First-principles data

We ran PET-MAD-S 1.6 (machine-learned potential) on CuNb4Sc (P4/mmm) (remark: without LO-TO splitting) and found that its ω_max(Γ) is 220 cm^-1.
When Pb4HgS2Se3 (R3m) is calculated with PBEsol (remark: without LO-TO splitting), the ω_max(Γ) is 225 cm^-1.
We ran PBEsol on SrCaAg2Au2Si4 (C222) (remark: without LO-TO splitting) and found that its ω_max(Γ) is 428 cm^-1.
We ran r2SCAN on SnCu2BeTe4 (I-42m) (remark: without LO-TO splitting) and found that its ω_max(Γ) is 457 cm^-1.
When Mg5BaP4 (P-3m1) (ε_[1-100] = +1.5%, uniaxial) is calculated with r2SCAN (remark: without LO-TO splitting), the ω_max(Γ) is 358 cm^-1.
We ran SevenNet-0 (machine-learned potential) on Zr3Ti3CoSe2 (P-62m) (remark: without LO-TO splitting) and found that its ω_max(Γ) is 245 cm^-1.
We ran PET-OMat-S (machine-learned potential) on MoCo (P4/mmm) (+2% biaxial strain in the (001) plane) (remark: without LO-TO splitting) and found that its ω_max(Γ) is 213 cm^-1.
When Y2ZnCu2Se5 (Cm) is calculated with PBEsol (remark: without LO-TO splitting), the ω_max(Γ) is 249 cm^-1.